Calculated properties

NbMo3V8 in P-4m2, No. 115 by PBEsol -> longitudinal wave velocity of the polycrystalline aggregate 6.481 km/s, aggregate shear-wave velocity V_S 3.169 km/s, Debye characteristic temperature from elastic data 438.8 K